First-principles data

compound & symmetry & system & functional & result & expt. \\
\hline
Ga3AlP4 & Pmm2 & - & PW91 & average volume per atom 21 A^3/atom & - \\
Sb2Se2Te & - & sheet & PBE & electron affinity (EA) 4.8 eV & - \\
rutile HfO$_2$ & - & - & PBEsol & calculated band-gap energy 4.1 eV & HfO2 (phase not stated): band gap = 5.5 eV (approximate) \\
rock-salt SnS & - & +2% (001) biaxial strain & PBEsol & E(ε) − E(0) 8.457 meV atom⁻¹; mean in-plane stress σ$_∥$ (positive = tensile) 2.962 GPa & - \\